Formula; Symmetry; Case; Method; Calculated band gap [eV]
Sr2Fe3O6Se; I-42m; -; HSE06 hybrid DFT; 2.9
Sr2LaCu3O6; Pmma; -; HSE06 hybrid DFT; 2.7
Cr2MoO6; Pbcn; -; HSE06 hybrid DFT; 1.5
alpha-Co2P2O7; P21/c; -; r²SCAN+U; 3.5
Ge2O(BO3)2; C2; -; HSE06 hybrid DFT; 6.3
Sc7Zr2S11; P-1; -; r2SCAN meta-GGA; 0.0
Pa2CrSi2; Pbam; no spin; r2SCAN meta-GGA; 0.0
Fe3GaO6; P-1; -; r²SCAN+U; 2.6
CoNbF6; R-3; -; r²SCAN+U+rVV10; 0.7
Na3AlRu2Si2O12; I41/acd; -; HSE06 hybrid DFT; 2.3
ZnGaSi2P4; C2; -; r²SCAN+rVV10; 1.2
BaMgB8; P4mm; -; r2SCAN meta-GGA; 0.0